When Cu24Ge7Te (space group Imm2) is calculated with r2SCAN meta-GGA, the compression modulus is 135 GPa.

We ran r2SCAN meta-GGA on monoclinic lead dioxide (space group P2/m) and found that its ρ is 8.89 g/cm3, its energy above the lowest-energy combination of other phases is 91 meV atom⁻¹, its cohesive energy per atom is 3.71 eV/atom and its Fermi-level density of states is 0.08 per eV per atom. In experiments on PbO2 (P42/mnm), the cohesive energy is 232 kcal/mol. In experiments on PbO2 (β, P42/mnm), the density is 9.375 g/cm³ (single crystal).

We ran HSEsol on tetragonal LiBaCuSiTe₄ (space group I4̄) and found that its computed Eg is 1.2 eV.

When hexagonal Na₂Ta₃N₄ (sodium tantalum nitride) (space group P6₃/mmc) is calculated with r2SCAN meta-GGA, the volume is 13 A^3/atom.

When tetragonal potassium osmate (space group I4/mmm) (spin-paired calculation) is calculated with r2SCAN meta-GGA, the formation energy from the elements is -1.5 eV/atom.

We ran HSE06 hybrid DFT on rhombohedral calcium metaplumbate (space group R3c) and found that its net spin moment is 0.0 μB per atom.

We ran DFT (PBEsol) on the (100) surface of Zr2O3 (space group P-4m2) and found that its E_vac − EF is 3.2 eV.

We ran r2SCAN meta-GGA on CeC (space group Fm-3m) and found that its compression modulus is 122 GPa.

We ran r2SCAN meta-GGA on Pt2Tl3Sn (space group Pn-3m) and found that its compression modulus is 79 GPa.

We ran RPBE on the (111) surface of ReNi23Si8 (space group P4/mmm) and found that its adsorption energy of atomic nitrogen at the GGA-RPBE level is -0.71 eV, its adsorption energy of atomic oxygen at the GGA-RPBE level is -0.99 eV and its DFT-RPBE ΔΔE_ads(N − O) is 0.28 eV.

When tetragonal CsBaRu₂Ir₂As₄ (space group P4̄m2) is calculated with r2SCAN meta-GGA, the G is 39 GPa and the E is 98 GPa.

We ran r2SCAN+U on ZnMn12Al7Si11O44(AsO4) (space group P1) (remark: the magnetic order is undecided) and found that its largest atom-resolved magnetic moment is 4.35 μ_B, its net magnetization is 0.00 T and its energy by which FM order is favored over the best competing order is -3.8 meV per magnetic atom.

We ran HSE06 hybrid DFT on orthorhombic NaF₂ (sodium fluoride) (space group Pnnm) and found that its formation energy from the elements is -1.8 eV/atom.

When trigonal Ag₂HfO₃ (silver hafnium oxide) (space group P31m) is calculated with r2SCAN meta-GGA, the volume is 15 A^3/atom.

We ran HSE06 hybrid DFT on BiZrO4 (space group P-1) and found that its formation energy from the elements is -2.2 eV/atom.

We ran r2SCAN meta-GGA on the (100) surface of cubic intermetallic ZrVNi₄ (space group F4̄3m) and found that its E_vac − EF is 4.3 eV.